short-circuited W(110)/Pca2_1-Hf0.5Zr0.5O2(001)/W(110) heterostructure, 8 cation planes thick, ordered alloy, bcc W strained to fit the film, abrupt single-domain model, polarization counted from cubic fluorite, with Mg in place of all the outermost cations and 1 O removed for each outermost cation at its top interface, polarized toward the top interface, planes counted from the interface that the polarization points away from | r2SCAN+rVV10 (remark: not checked against measurements; the film became distorted at an interface) | cation ⟨q_Bader⟩ in cation layer 7 2.65 e | cation ⟨q_Bader⟩ in cation layer 8 1.70 e